First-principles data

* Ga4Al2PSb3As2 [P1, no. 1]: GGA-PBEsol formation energy -0.20 eV per atom
* Ir5ZnAl4 [P4/mmm, no. 123]: r2SCAN+D3(BJ) formation energy -0.93 eV per atom
* In6TeSe2S12 [I4/m, no. 87]: PET-OMat-S (machine-learned potential) formation energy -0.34 eV per atom
* AgGaP2Se5S [P1, no. 1]: r2SCAN+D3(BJ) formation energy -0.30 eV per atom
* CaZnSn [F-43m, no. 216]: vdW-DF-cx (remark: doubtful: it includes the strain energy of another functional's geometry) formation energy -0.50 eV per atom
* TaSi [P2_13, no. 198]: PET-OMat-S (machine-learned potential) formation energy -0.46 eV per atom
* RuP3 [P-1]: r²SCAN formation energy -0.61 eV per atom
* BeCd2O3 [Cmc2_1, no. 36]: GGA-PBEsol formation energy -1.58 eV per atom